GaTaMo2Te3 (space group P2_1/m) / r2SCANh / atomic volume 26.1 A^3/atom
TiMo3Co3NiSi4 (space group Pm) / r²SCAN (remark: the magnetic order is undecided) / largest site-resolved magnetic moment 0.18 μB / Js 0.03 T / magnitude of the spin polarisation of the Fermi-level density of states 5 % / ferromagnetic stabilization energy relative to the lowest competing magnetic order 0.0 meV per magnetic atom
Ni5PtZn2 (space group P-4m2), (112) facet / r²SCAN / WF 4.86 eV
Bi2MgS4 (space group Fd-3m) / the Wannier-Mott model (on r2SCAN's masses and permittivity) (remark: by the Wannier-Mott model) / computed binding energy of the exciton associated with the optical gap 0.08 eV
FeAl3O6 (space group R3), (0001) facet / r²SCAN (remark: may be polar) / surface formation energy 1.58 J m⁻²
LiYO2 (space group R-3m) / G0W0 from r2SCAN / minimum direct G0W0 band gap (r2SCAN starting point) 7.44 eV / offset of the smallest direct gap above the band gap in G0W0 starting from r2SCAN 0.58 eV
Ti13Nb3As12 (space group R3) / r²SCAN / bulk modulus 142 GPa
Pt3PbSn5 (space group Imm2) / r²SCAN / net magnetic moment μ 0.00 Bohr magnetons per atom
CuCdGaS3 (space group I-42d) / r²SCAN / bulk modulus 75 GPa
ordered Sc1.5Al0.5N (space group P6_3/mmc) / r2SCAN+rVV10 / elongation ratio of the Wulff shape 1.3 / particle flatness (Wulff model) 1 / fractional area of the dominant set of symmetry-equivalent faces on the Wulff polyhedron 51 % / area-weighted mean surface energy from the Wulff construction 1.79 J m⁻² / ΔEf (5 nm particle) -1.414 eV atom⁻¹ / sphericity of the equilibrium crystal shape 0.93
Sc3GeN3 (space group P2_1/m) / r²SCAN / shear modulus of elasticity 65 GPa / Young's modulus 165 GPa
Mg8Zn8Sn8Ge8AsN31 (space group P1), (201) facet / r²SCAN (remark: may be polar) / surface formation energy 1.61 J m⁻²
HgW2Se2S2 (space group Pm) / r²SCAN / ΔHf -0.64 eV atom⁻¹
LaCl3 (space group Cmcm) / r2SCAN+U ΔSCF, scaled to measurement / estimated lowest 4f→5d absorption energy of Ce³⁺ 3.71 eV
Sr4SbTe2Br (space group I4/mmm) / r2SCAN+rVV10 / bulk modulus 33 GPa
Sn(PO4)(OH)·H2O (space group P21/c), (101) surface / r²SCAN / surface formation energy 0.31 J m⁻²